First-principles data

Q: What does r²SCAN give for Cu5Ta4O12 (C2/m)?
A: The calculated energy gap is 0.00 eV.

Task: estimate the DD-RSH-CAM with spin-orbit coupling result for Zn15GeTe16 (I-43m).
Answer: calculated energy gap 1.84 eV

Task: estimate the HSE06 result for BeSnP2 (I-42d).
Answer: calculated energy gap 1.64 eV

Task: estimate the HSE06 result for MoBi₁₅As₈S₁₂ (P3m1).
Answer: calculated energy gap 0.64 eV

Q: What does HSE06 give for Pt₂OsSb₂As₂Te₂ (Pca2₁)?
A: The calculated energy gap is 0.23 eV.

Task: estimate the HSE06 result for B3As2P (Imm2).
Answer: calculated energy gap 1.79 eV

Task: estimate the HSE06 result for MgCs₄S₃ (P1̄).
Answer: calculated energy gap 2.78 eV

Task: estimate the r²SCAN result for Ga₂Pt₅Er (I4/mmm) (remark: 4f levels left out).
Answer: calculated energy gap 0.00 eV

Task: estimate the HSE06 result for TiO₃H₂ (P2₁/c).
Answer: calculated energy gap 4.93 eV

Task: estimate the r²SCAN+rVV10 result for Pa₃RbO₈ (R3̄m).
Answer: calculated energy gap 2.68 eV

Task: estimate the HSE06 result for Hf₂MgO₅ (Cmcm).
Answer: calculated energy gap 6.46 eV

Task: estimate the r²SCAN+D4 result for RhMoTe4 (C2/m).
Answer: calculated energy gap 0.00 eV

Q: What does HSE06 give for WTl₂O₆ (P2/c)?
A: The calculated energy gap is 2.40 eV.

Task: estimate the r²SCAN result for AlAg₂LaS₄ (I222).
Answer: calculated energy gap 0.63 eV

Q: What does r²SCAN give for Y2Ir6B (Fm-3m)?
A: The calculated energy gap is 0.00 eV.

Q: What does r²SCAN+rVV10 give for LiMoO₆As (Pna2₁)?
A: The calculated energy gap is 3.19 eV.

Q: What does r²SCAN give for HfGa₈In₂MnF₃₆ (C2)?
A: The calculated energy gap is 1.92 eV.

Task: estimate the HSE06 result for B₂AsP (P3m1).
Answer: calculated energy gap 1.69 eV

Measurements on ZnO (F-43m) find a band gap of 3.27 eV (zinc blende).
Q: What does HSE06 give for zinc blende ZnO?
A: The calculated energy gap is 2.40 eV.

Q: What does r²SCAN give for Lu₂Ce₂O₇ (Fd3̄m)?
A: The calculated energy gap is 1.43 eV.

Task: estimate the r²SCAN result for Sn₁₁Co₆Ni₂Bi₂Te₁₁ (P1̄).
Answer: calculated energy gap 0.00 eV

Q: What does HSE06 give for Mo₆LiNa₃Se₈ (R3̄)?
A: The calculated energy gap is 1.90 eV.

Q: What does HSEsol give for OsSn₁₁Li₈Br₃₂ (C2/m)?
A: The calculated energy gap is 2.10 eV.

Task: estimate the HSE06 result for ReCsO₄ (Pbcn).
Answer: calculated energy gap 5.88 eV